rutile titanium dioxide [P42/mnm], Ti-site Tc (Tc_Ti), charge -1, spin 1, about D2h symmetry, nucleus: Ti with 6 O at 1.93 to 1.99 Å, 3.58 Å from the atom with the most spin, mean of 4 alike | PBEsol on HSE06 geometries | Voronoi atomic spin population ρ 0.034 electrons
zirconium carbide [Fm-3m], Zr-site Mg (Mg_Zr), element-rich limits at μ_i = μ_i(pure element) or where a vacancy formation energy reaches zero, other compounds neglected | optB86b-vdW on r2SCAN geometries (remark: not checked against measurements) | Mg impurity formation energy in the Zr-rich limit, referenced to bulk Mg 3.74 eV | Mg impurity formation energy in the C-rich limit, referenced to bulk Mg 2.55 eV
indium phosphide, Si–vacancy complex (Si_In–V_P), charge 0, Cs symmetry, local vibrational mode: the 3rd highest of 6 | PBEsol at r2SCAN's lattice (remark: may lie within the host's longitudinal optical band) | harmonic vibrational frequency (64-site supercell, single k-point) 337 cm⁻¹
[Cr(NH2OH)(OH)(H2O)4]2+ in water, octahedral, quartet, ligand bound by 1 O on N, protonated at amine N; ligand, in any protonation state: hydroxylamine | ωB97M-V/SMD//B3LYP-D4 with no outer waters | q_IAO(Cr) 1.54 e | total IAO charge on coordinated NH2OH 0.27 e | average intrinsic atomic orbital (IAO) charge per coordinated water molecule 0.18 e | partial charge on the hydroxide ligand from intrinsic atomic orbital analysis -0.52 e | maximum hydrogen IAO charge 0.446 e | spin population at the Cr center 2.91
one Ca atom on free-standing monolayer 1H-MoTe2 with one Te vacancy in the upper face, at the transition state for passing through | r2SCAN+rVV10 | deformation energy of the sheet 4.28 eV
formation of SiH2N(CH3)2* and H* from SiH3N(CH3)2* on the Ni/Si-terminated NiSi(111) slab with Cl preadsorbed at an areal density of 6.9 nm⁻², slab area 1.16 × 10⁻¹⁴ cm² per cell | rev-vdW-DF2 (remark: the surface itself rearranges; the layer rearranges into a higher form than its reference, and a lower one may exist) | Si–H distance in the transition state, breaking bond 2.20 angstrom | rigid-slab imaginary frequency at the first-order saddle point, given as a positive number 115 cm⁻¹ | net Bader charge on the adsorbate in the activated complex -0.09 e | zero-point energy correction to the forward activation energy -0.04 eV
vapor-phase abstraction reaction of (ethylcyclopentadienyl)dicarbonylrhodium with NH2 to Rh(cyclo[C(CHCH3)CHCHCHCH])(CO)2 + NH3 | r2SCAN-D4//ωB97X-D3(BJ) (remark: the same calculation in ωB97M-V missed its lab check on activation energies) | ΔH‡ (298 K, doublet path, vs. separated reactants) -4.3 kJ/mol
cubic diamond (carbon), S–S complex (S_C–S_C), charge +1, spin 1/2, about C2h symmetry, nucleus: C with 4 C at 1.53 to 1.57 Å, 2.55 Å from the atom with the most spin, mean of 4 alike | PBEsol on HSE06 geometries | isotropic HFCC for ¹³C 7.92 MHz | b(¹³C) (where A∥ = a + 2b) 0.63 MHz | Voronoi atomic spin population ρ 0.005 electrons
hafnium oxide [Pca21], Zr–O complex (Zr_Hf–O_i), charge +1, spin 1/2, about C1 symmetry, nucleus: O with 3 Hf at 2.12 to 2.21 Å and 1 Zr at 2.30 Å, 2.55 Å from the atom with the most spin | HSE06 (remark: this charge is never the stable one; the electron may be partly the host's own) | site-projected net spin of p character (PAW sphere) 0.013 electrons
amorphous HfO2 on monolayer WSe2, O dangling bond (backed by one Hf) (charge -1; 1.0 Å into the amorphous HfO2 from the interface; nearest its centre are O at 0.0 Å, Hf at 1.8 Å and O at 3.0 Å) in a stack | PBEsol on HSE06+D3(BJ) geometries (remark: atoms' shifts narrowly missed their lab check; one small model of the interface) | initial-state O 1s XPS shift produced by the defect at a single atomic site 4.0 Å from its center -0.18 eV | initial-state Hf 4f XPS shift produced by the defect at a single atomic site 4.0 Å from its center -0.20 eV | defect-induced O 1s core-level binding energy shift (initial-state approximation, single atom at 4.2 Å from the defect centre, lower-valued of 2 groups there) -0.35 eV | change in O 1s binding energy on introducing the defect (initial-state model, single atom, higher in value of 2 kinds of site 4.2 Å from the defect centre) -0.15 eV
am-InGaZnO4 with a surface OH concentration of 6.9 per nm², surface Ga atom (bonded to 3 O, and to N of the adsorbate; 1.4 Å below the adsorbate-free surface's top heavy atom) beside the adsorbed product of the step O-H* + O-Zr(C5H5)(NMe2)2* → (O)2Zr(C5H5)(NMe2)* + HNMe2 (earlier: ZrCp(NMe2)3 binds at O-H and loses NMe2 as HNMe2), 0.86 nm⁻² coverage | PBEsol ΔSCF on r2SCAN+rVV10 geometries (remark: its lab check passed, but had no case like this; one small patch, and a learned potential made the glass; the surface is metastable, as it has a lower form; the product may have lower forms) | Ga 2p3/2 CLS relative to the substrate component 0.96 eV
gaseous GeF(NH2)2, name: diamidofluorogermanium | binary-encounter-Bethe (BEB) theory on G0W0 levels//ωB97X-D3(BJ) (remark: not checked against measurements) | total electron impact ionisation cross-section at 70 eV 9.82 Å² | total electron impact ionisation cross-section at 100 eV 9.75 Å² | total electron impact ionisation cross-section at 200 eV 7.99 Å² | total electron impact ionisation cross-section at 500 eV 4.82 Å² | total electron impact ionisation cross-section at 1000 eV 2.95 Å²
amorphous indium zinc oxide with an atomic In:Zn ratio of 1:1, O atom (of a hydroxyl; neighbours In at 2.19 Å (which has 5 O), In at 2.27 Å (6 O), In at 2.29 Å (6 O); H at 0.987 Å; 0.99 Å from the defect) at interstitial H (charge +1; as a hydroxyl; nearest metals In at 2.6 Å, In at 2.7 Å, In at 2.8 Å, Zn at 3.0 Å and In at 3.1 Å) | r2SCAN (remark: not checked against measurements; a learned potential made the glass; without the cell's charged background, about 0.2 eV higher per unit of positive charge; with the core hole its sign may differ) | O 1s XPS binding energy shift (initial-state approximation) referenced to the mean of all O sites in the defect-free film 0.83 eV | ΔE_B(O 1s, initial state) with respect to the same site in the defect-free cell 0.86 eV
(110) silicon with HfO2 over an interlayer of SiO2, Hf atom (bonded to 6 O at 1.89 to 2.72 Å; 5.2 Å from the defect's centre; 2.2 Å into the amorphous HfO2 from the SiO2/HfO2 interface nearest the channel's lower face) at interstitial H (charge -1; 3.7 Å into the amorphous HfO2 from the SiO2/HfO2 interface nearest the channel's lower face) in a stack | r2SCAN ΔSCF on HSE06 geometries (remark: atoms' shifts narrowly missed their lab check; one small model of the interface; includes a wider rearrangement of the stack; without the defect, a final state kept from drawing electrons into an empty level; a final state kept from drawing electrons into an empty level; the frozen core made Hf's shifts 21% too large in test molecules) | Hf 4f BE shift vs. the same atom without the defect 0.15 eV
zinc-blende ZnS [F-43m], Zn-site Sc (Sc_Zn), global-minimum configuration found for each charge state | HSE06 (remark: not checked against measurements) | (+1/0) charge transition level above the VBM at -1.5% hydrostatic volume change 3.033 eV | (+1/0) charge transition level above the VBM at +1.5% hydrostatic volume change 3.045 eV | charge transition level ε(+1/0) relative to the VBM at -2% biaxial strain in the (001) plane, most favorable defect orientation 2.939 eV | charge transition level ε(+1/0) relative to the VBM at +2% biaxial strain in the (001) plane, most favorable defect orientation 2.923 eV | CTL (+1/0) from the valence band edge at -1% strain, [110] uniaxial loading, most favourable orientation 2.987 eV | CTL (+1/0) from the valence band edge at +1% strain, [110] uniaxial loading, most favourable orientation 3.010 eV
ligand redistribution SnCl4(g) + BBr3(g) → SnBrCl3(g) + BBr2Cl(g) | PBE0-D3(BJ)//ωB97X-D3(BJ) (remark: not checked against measurements; part of the path wasn't followed, so the barrier may be higher) | Δ‡H at 298 K referenced to the separated reactants (singlet reaction path) 36.3 kJ/mol